| Formula | Symmetry | Theory | Remark | Energy of mixing ΔE_mix (reference states: SrTiO3 and BaTiO3, both in space group I4/mcm) [meV/atom] |
|---|---|---|---|---|
| BaSrTi2O6 | Fm-3m | HSE06 hybrid DFT | doubtful: it includes the strain energy of another functional's geometry | 6.137 |